{"compound": "C7H12O6", "space_group": "P21", "method": "r2SCAN+rVV10 shifted to the HSE06 gap", "refractive index at 589 nm (at 13° from a)": 1.54, "refractive index at 589 nm (along b)": 1.60, "refractive index at 589 nm (at 21° from c)": 1.60}